Calculated properties

formula  symmetry  system  method  remark  result
Fe(110)/AlSb(110) interface  -  -  r2SCAN+rVV10  -  shortest distance across 2.41 Å; interface dipole 0.527 eV
RuSb gate electrode on SiO2  -  -  r²SCAN  a learned potential made the glass  effective work function 4.45 eV; work function of the parted electrode 4.48 eV; unrelaxed work of separation 0.026 J/m²
BaSe(100)/Na2Se(110) interface  -  -  r2SCAN+rVV10  -  work of separation 0.656 J/m²; shortest distance across 2.98 Å; interface dipole -0.506 eV
a-SiO2/a-HfO2 interface with Sc–Yb oxide interlayer (cation ratio 50:50)  -  -  r²SCAN  a learned potential made the glass  threshold shift -0.017 V; added thickness 2.31 Å; energy per cation from its crystalline oxide 0.184 eV
LaS(100)/La2SiO5(010) interface  -  -  r2SCAN+rVV10 with HSE06 band edges  this method failed a lab check: a barrier's change between two metals on one substrate  electron barrier 1.37 eV; hole barrier 4.87 eV
As2Te3(100)/KO(111) interface  -  -  r2SCAN+rVV10 with HSE06 band edges  -  valence offset (film less substrate) 0.147 eV; conduction offset (film less substrate) -3.43 eV
DyCl3(001)/Ta3N5(023) interface  -  -  r2SCAN+rVV10 with HSE06 band edges  4f levels left out  valence offset (film less substrate) -1.09 eV; conduction offset (film less substrate) 1.46 eV
MgMoO4(110)/CuInSe2(110) interface  -  -  r2SCAN+rVV10  -  work of separation 0.326 J/m²; shortest distance across 2.26 Å; interface dipole -0.617 eV
Pnma TlAgTe(001) on F-43m InP(111)B  -  -  r2SCAN+rVV10 with HSE06 band edges  -  valence offset (film less substrate) 0.00649 eV; conduction offset (film less substrate) -0.496 eV
monoclinic MoO2(10-1)/cubic CdSe(110) interface  -  -  r2SCAN+rVV10  this method failed a lab check: work of separation  work of separation 0.612 J/m²
rhombohedral BaTiO3(11-20)/Bi2MgO6(110) interface  -  -  r2SCAN+rVV10 with HSE06 band edges  -  valence offset (film less substrate) 0.260 eV; conduction offset (film less substrate) 2.86 eV
CaNi4O8  R-3m  (01-15) surface  r2SCAN+U  may be polar  surface energy 0.96 J/m2